First-principles data

| Compound | Symmetry | Case | Functional | Remark | Result |
|---|---|---|---|---|---|
| α-GaN | - | O–Li complex (O(N)–Li(Ga)), net magnetization 2 μB (q = +1), 1 μB (q = 0) | DD-r2SCAN | the carrier changes its orbital on the way; from an extrapolated curve; such barriers missed their lab check, and real ones can be far lower | classical electron trapping barrier from configuration-coordinate potential energy curves, defect charge +1 before capture 1.83 eV; classical hole capture barrier at charge 0 from the configuration coordinate diagram 0.01 eV; Eb (Marcus), hole capture, q = 0 0.02 eV |
| monoclinic Ga2O3 | - | vacancy–F complex (V(Ga)–F(O)), Ga site: 4-fold O coordination, mean distance 1.84 Å, O site: 3-fold Ga coordination, mean distance 1.91 Å, net moment 2 μB (q = 0) and 1 μB (q = -1) | DFT-HSE06 | the carrier changes its orbital on the way; the host also self-traps holes; from an extrapolated curve; such barriers missed their lab check, and real ones can be far lower | classical hole capture barrier at charge -1 from the configuration coordinate diagram 0.00 eV |
| BN | F-43m | interstitial H, net spin 1 μB at charge 0 and 0 μB at charge -1, in a metastable form at charge -1 | HISS | such barriers missed their lab check, and real ones can be far lower | classical electron trapping barrier from configuration-coordinate potential energy curves, defect charge 0 before capture 0.02 eV; Marcus activation energy for electron capture by the defect in charge state 0 0.01 eV |
| 4H-SiC | - | complex formed by H in an interstitial position and Si-site vanadium, at a cubic (k) Si lattice site, total spin moment 1 μB in the +1 charge state and 2 μB in the 0 charge state | DFT-HSE06 | such barriers missed their lab check, and real ones can be far lower | classical electron trapping barrier from configuration-coordinate potential energy curves, defect charge +1 before capture 2.26 eV; Marcus activation energy for electron capture by the defect in charge state +1 0.93 eV; classical hole capture barrier at charge 0 from the configuration coordinate diagram 0.57 eV; Eb (Marcus), hole capture, q = 0 0.26 eV |
| monoclinic ZrO2 | - | Zr-site Ag (Ag(Zr)), net magnetization 0 μB (q = -1), 1 μB (q = -2) | HISS | such barriers missed their lab check, and real ones can be far lower | classical electron trapping barrier from configuration-coordinate potential energy curves, defect charge -1 before capture 1.14 eV; Marcus activation energy for electron capture by the defect in charge state -1 1.04 eV |
| tetragonal GeO2 | - | Ge-site W (W(Ge)), net magnetization 1 μB (q = +1), 2 μB (q = 0) | HISS | such barriers missed their lab check, and real ones can be far lower | classical electron trapping barrier from configuration-coordinate potential energy curves, defect charge +1 before capture 0.02 eV; Marcus activation energy for electron capture by the defect in charge state +1 0.02 eV; classical hole capture barrier at charge 0 from the configuration coordinate diagram 2.30 eV; Eb (Marcus), hole capture, q = 0 2.27 eV |
| α-quartz SiO2 | P3_221 | P–C complex (P(Si)–C(O)), net magnetization 2 μB (q = +1), 1 μB (q = 0) | HISS | from an extrapolated curve; such barriers missed their lab check, and real ones can be far lower | classical electron trapping barrier from configuration-coordinate potential energy curves, defect charge +1 before capture 2.13 eV |
| β-Si3N4 | - | O–Hf complex (O(i)–Hf(Si)), net magnetization 1 μB (q = -1), 0 μB (q = -2), metastable geometry for q = -2 | DFT-r2SCAN | one charge is never the lowest (negative U); such barriers missed their lab check, and real ones can be far lower | classical electron trapping barrier from configuration-coordinate potential energy curves, defect charge -1 before capture 0.50 eV; Marcus activation energy for electron capture by the defect in charge state -1 0.87 eV; Eb (Marcus), hole capture, q = -2 0.06 eV |
| rocksalt MgO | - | O-site N (N(O)), net magnetization 1 μB (q = 0), 0 μB (q = -1) | DFT-r2SCAN | the carrier changes its orbital on the way; such barriers missed their lab check, and real ones can be far lower | classical electron trapping barrier from configuration-coordinate potential energy curves, defect charge 0 before capture 1.42 eV; Marcus activation energy for electron capture by the defect in charge state 0 1.53 eV; Eb (Marcus), hole capture, q = -1 0.06 eV |
| wurtzite AlN | P63mc | Ca on Al's site next to a vacancy of N, net spin 1 μB at charge -1 and 0 μB at charge -2 | DD-r2SCAN | a lower electronic state was found; such barriers missed their lab check, and real ones can be far lower | classical electron trapping barrier from configuration-coordinate potential energy curves, defect charge -1 before capture 0.00 eV; Marcus activation energy for electron capture by the defect in charge state -1 0.00 eV |
| HfZrO4 | Pc | H–Ta complex (H(i)–Ta(Hf)), net magnetization 1 μB (q = +1), 0 μB (q = 0), metastable geometry for q = +1 | DD-r2SCAN | one charge is never the lowest (negative U); a lower electronic state was found; one vibration describes it poorly; such barriers missed their lab check, and real ones can be far lower | classical electron trapping barrier from configuration-coordinate potential energy curves, defect charge +1 before capture 0.06 eV; Marcus activation energy for electron capture by the defect in charge state +1 0.00 eV |
| InGaZnO4 | P2/m | F–Al complex (F(i)–Al(Ga)), ordered cation arrangement, net magnetization 2 μB (q = +1), 1 μB (q = 0) | DFT-r2SCAN | the same atoms are lower as another defect; one charge would lose its carrier to a band; from an extrapolated curve; such barriers missed their lab check, and real ones can be far lower | classical hole capture barrier at charge 0 from the configuration coordinate diagram 0.24 eV; Eb (Marcus), hole capture, q = 0 0.24 eV |
| m-HfO2 | - | H–Ba complex (H(i)–Ba(Hf)), net magnetization 1 μB (q = -2), 0 μB (q = -3) | DFT-HSE06 | one charge is never the lowest (negative U); the host also self-traps holes; from an extrapolated curve; such barriers missed their lab check, and real ones can be far lower | classical hole capture barrier at charge -3 from the configuration coordinate diagram 0.43 eV |
| rutile SnO2 | P42/mnm | S on O's site, net spin 0 μB at charge +6 and 1 μB at charge +5, in a metastable form at charge +5 | DFT-HSE06 | it has rearranged away from the named sites; one charge is never the lowest (negative U); the same atoms are lower as another defect; an unsure charge correction; one vibration describes it poorly; such barriers missed their lab check, and real ones can be far lower | classical hole capture barrier at charge +5 from the configuration coordinate diagram 0.19 eV |
| α-Al2O3 | R-3c | interstitial Fe, net spin 2 μB at charge +4 and 1 μB at charge +3 | DFT-HSE06 | an unsure charge correction; such barriers missed their lab check, and real ones can be far lower | classical hole capture barrier at charge +3 from the configuration coordinate diagram 0.17 eV; Eb (Marcus), hole capture, q = +3 0.17 eV |
| zircon-type ZrSiO4 | - | O-site F (F(O)), net magnetization 1 μB (q = 0), 0 μB (q = -1), metastable geometry for q = 0 | HISS | one charge is never the lowest (negative U); such barriers missed their lab check, and real ones can be far lower | classical electron trapping barrier from configuration-coordinate potential energy curves, defect charge 0 before capture 0.00 eV; Marcus activation energy for electron capture by the defect in charge state 0 0.00 eV; classical hole capture barrier at charge -1 from the configuration coordinate diagram 2.46 eV; Eb (Marcus), hole capture, q = -1 1.57 eV |
| bixbyite In2O3 | Ia-3 | Sn on In's site next to a vacancy of In, on the In site with 6 O neighbours at a mean 2.18 Å and the In site with 6 O neighbours at a mean 2.19 Å, net spin 1 μB at charge +1 and 0 μB at charge 0 | DFT-HSE06 | one charge is never the lowest (negative U); a lower electronic state was found; the host also self-traps holes; from an extrapolated curve; such barriers missed their lab check, and real ones can be far lower | classical hole capture barrier at charge 0 from the configuration coordinate diagram 0.05 eV |
| diamond cubic Si | Fd-3m | Zn on Si's site next to interstitial Co, net spin 0 μB at charge +1 and 1 μB at charge 0 | DFT-r2SCAN | the spin is unsure; may be a broken-symmetry spin state; the carrier changes its orbital on the way; one charge would lose its carrier to a band; from an extrapolated curve; such barriers missed their lab check, and real ones can be far lower | classical hole capture barrier at charge 0 from the configuration coordinate diagram 0.04 eV; Eb (Marcus), hole capture, q = 0 0.04 eV |
| zinc-blende InP | F-43m | P on In's site, net spin 0 μB at charge +2 and 1 μB at charge +1 | DD-r2SCAN | from an extrapolated curve; such barriers missed their lab check, and real ones can be far lower | classical electron trapping barrier from configuration-coordinate potential energy curves, defect charge +2 before capture 0.13 eV |
| cubic Y2O3 | Ia-3 | Y-site Bi (Bi(Y)), Y site type: 6 × O at mean 2.28 Å, spin polarization 1 μB at q = -1 and 0 μB at q = -2, metastable minimum used for q = -1 | DFT-r2SCAN | one charge is never the lowest (negative U); such barriers missed their lab check, and real ones can be far lower | classical electron trapping barrier from configuration-coordinate potential energy curves, defect charge -1 before capture 0.01 eV; Marcus activation energy for electron capture by the defect in charge state -1 0.01 eV |
| zincblende SiGe | - | Cu in an interstitial position (Cu(i)), ordered alloy, total magnetic moment 0 μB for q = +1 and 1 μB for q = 0 | DFT-HSE06 | such barriers missed their lab check, and real ones can be far lower | classical electron trapping barrier from configuration-coordinate potential energy curves, defect charge +1 before capture 0.97 eV; Marcus activation energy for electron capture by the defect in charge state +1 0.47 eV |
| anatase (TiO2) | - | Ti-site Fe (Fe(Ti)), net magnetization 3 μB (q = +1), 4 μB (q = 0) | DFT-r2SCAN | the same atoms are lower as another defect; the host also self-traps holes; from an extrapolated curve; such barriers missed their lab check, and real ones can be far lower | classical hole capture barrier at charge 0 from the configuration coordinate diagram 0.00 eV |
| hexagonal La2O3 | P-3m1 | La-site Sn (Sn(La)), net magnetization 0 μB (q = +1), 1 μB (q = 0), metastable geometry for q = 0 | HISS | one charge is never the lowest (negative U); one vibration describes it poorly; from an extrapolated curve; such barriers missed their lab check, and real ones can be far lower | classical electron trapping barrier from configuration-coordinate potential energy curves, defect charge +1 before capture 0.07 eV; Marcus activation energy for electron capture by the defect in charge state +1 0.04 eV |
| zincblende GaAs | - | vacancy–C complex (V(As)–C(As)), net magnetization 0 μB (q = +2), 1 μB (q = +1) | DFT-HSE06 | one charge is never the lowest (negative U); such barriers missed their lab check, and real ones can be far lower | classical hole capture barrier at charge +1 from the configuration coordinate diagram 0.00 eV; Eb (Marcus), hole capture, q = +1 0.00 eV |
| zinc-blende GaP | F-43m | Os on Ga's site, net spin 1 μB at charge 0 and 2 μB at charge -1 | DFT-HSE06 | the spin is unsure; from an extrapolated curve; such barriers missed their lab check, and real ones can be far lower | classical electron trapping barrier from configuration-coordinate potential energy curves, defect charge 0 before capture 0.49 eV |
| rhombohedral perovskite LaAlO3 | - | Al-site Sc (Sc(Al)), net magnetization 1 μB (q = +1), 0 μB (q = 0) | DFT-HSE06 | from an extrapolated curve; such barriers missed their lab check, and real ones can be far lower | classical hole capture barrier at charge 0 from the configuration coordinate diagram 0.16 eV; Eb (Marcus), hole capture, q = 0 0.19 eV |